{"formula": "4H-carborundum", "case": "magnesium–vacancy complex (Mg_Si–V_Si), both defects at cubic (k) sites of the Si sublattice, net magnetic moment 0 μB at q = 0 and 1 μB at q = -1, not the lowest-energy form but a metastable one at q = 0", "xc": "HSE06", "remark": "the same atoms are lower as another defect; may be a broken-symmetry spin state; such barriers missed their lab check, and real ones can be far lower", "Marcus barrier for hole capture in charge state -1 [eV]": 0.07}